Calculated properties

Within GGA-PBEsol, the NaLiSeO4(100) surface (I-4) (13.2 Å slab) is found to have a computed E_gap of 3.71 eV.

Within HSE03, the (11-20) surface of CaScCu2Ge2 (P-3m1) (6.3 Å film) (remark: doubtful: it includes the strain energy of another functional's geometry) is found to have a γ_surf of 1.36 J/m2.

the MgSc4C2S(11-20) surface (P-6m2) (6.7 Å slab) was studied in r²SCAN, where its γ_surf equals 1.48 J/m2.

Within r²SCAN, a gallium substitutional on zinc (site 2 of 4) in Hg2Zn2S3Te (Pm) (on 1 of 8 sublattice sites) is found to have a lattice constant a of 7.180 angstrom, a b of 4.106 angstrom, a cell length c of 13.62 angstrom, an average of the 4 shortest interatomic distances from the doping site of 2.415 angstrom and a ΔV_atom/V_atom of 1.160 %.

Within SG4, Ta2WTe3S3 (Cm) (remark: doubtful: it includes the strain energy of another functional's geometry) is found to have an energy relative to the composition-weighted average of Ta2WTe6 and Ta2WS6 in their C2/m forms of 0.029 meV/atom.

Within r²SCAN+rVV10, the Mg2La3In(110) surface (P4/mmm) (8.3 Å slab) is found to have a N(E) within ~0.2 eV of EF of 1.143 states/eV per atom.

Within r²SCAN, TiAg2Al (Fm-3m) is found to have a computed E_gap of 0.00 eV.

Within HSE, an aluminum substitutional on tantalum in WC-type tantalum nitride (on 1 of 18 sublattice sites) is found to have a N(E) within ~0.4 eV of EF of 0.174 states/eV per atom.

Within r²SCAN+D3(BJ), the neutral selenium vacancy (site 3 of 3) in Pt5S4Se6 (P-3m1) (60-atom host supercell) is found to have a computed highest occupied to lowest unoccupied eigenvalue gap of 0.000 eV.

TiCu3Ag5 (Imm2) was studied in r²SCAN, where its net magnetic moment μ equals 0.19 μ_B/atom.

HfTaGe (I4/mmm) was studied in GGA-PBEsol, where its heat of formation equals -0.62 eV per atom.

Ca2AgInSe4 (I-42m) was studied in r²SCAN, where its effective mass of electrons equals 0.23 m₀.

Within GGA-PBEsol, Al2Te2Se (I41md) is found to have a heat of formation of -0.46 eV per atom.

The neutral mercury self-interstitial in Cd4Hg2S3Se3 (Pmm2) (supercell size: 24 atoms, reference: pure elements) was studied in PET-MAD-S 1.6 (machine-learned potential), where its formation energy E_f equals 1.87 eV.

Within r²SCAN+rVV10, a neutral Co-on-Si antisite (site 1 of 3) in Co6Hf2ZrSi6 (C2/m) (30-atom cell) is found to have a N(E) within ~0.4 eV of EF of 0.518 states/eV per atom.

the AlB2-type tantalum diboride(11-20) surface (P6/mmm) (6.2 Å slab) was studied in LDA (remark: doubtful: it includes the strain energy of another functional's geometry), where its γ_surf equals 3.03 J/m2.